1. Ni₃Te₄ [C2/m]: r2SCAN mean distance from the Ni site to its first shell of neighbours 2.816 Å